First-principles data

Mn₂NbS₆ (space group C2/m, #12) was studied in the RPA on formation and cohesion (on r2SCAN's orbitals), where its RPA atomization energy per atom equals 3.93 eV atom⁻¹.
A (112) slab of ScMn₂B₂ (space group I4/mmm, #139) was studied in r²SCAN, where its specific surface energy equals 2.18 J/m^2.
Within r²SCAN, the (211) surface of LuFeB4 (space group Pbam) is found to have a work function Φ of 4.16 eV.
YTiB₄ (space group P6/mmm, #191) was studied in r²SCAN, where its mean atomic volume equals 10.2 Å³/atom.